DFT results

Calculations on N_C in diamond (C) (neutral, 1 unpaired electron) with HSE06 (partly with r²SCAN force constants) + T-matrix and Boltzmann transport (remark: the same calculation in r2SCAN missed its lab check; leaves out scattering by the defect's spin or reorientation; from a small supercell, whose images affect the defect strongly) yield a lattice thermal conductivity at 300 K (1e17 defects/cm³) of 2610 W/(m K), a lattice thermal conductivity at 300 K (1e18 defects/cm³) of 2560 W/(m K), a lattice thermal conductivity at 300 K (1e19 defects/cm³) of 2200 W/(m K), a lattice thermal conductivity at 300 K (1e20 defects/cm³) of 1240 W/(m K) and a lattice thermal conductivity at 300 K (1e21 defects/cm³) of 528 W/(m K).
Calculations on Mo_C in 4H-SiC (P6₃mc, No. 186) (4H polytype, hexagonal (h) C site, neutral, Mo relaxed off the site, like an interstitial beside a vacancy, 1e20 defects/cm³, averaged over directions) with r²SCAN + T-matrix and Boltzmann transport (remark: this method missed its lab check) yield a lattice thermal conductivity at 300 K (free paths limited by boundaries to 20 nm) of 20.5 W/(m K), a lattice thermal conductivity at 300 K (free paths limited by boundaries to 100 nm) of 36.6 W/(m K) and a lattice thermal conductivity at 300 K (free paths limited by boundaries to 1000 nm) of 59.2 W/(m K).